bare monoclinic HfO2(-111), surface Hf atom (bonded to 6 O, and to N of the adsorbate; 0.8 Å below the adsorbate-free surface's top heavy atom) beside intact adsorbed SiH3(NiPr2), coverage 0.76 per nm² by r²SCAN ΔSCF on r²SCAN+rVV10 geometries (remark: its lab check passed, but had no case like this; its calibration, in a metal, may not carry over; at best metastable, as a reacted form is lower; less sure for a transition metal in a compound) → Hf 4f7/2 core-level binding energy (CLBE, from the surface's pre-adsorption vacuum level, aligned to one measured peak) 21.53 eV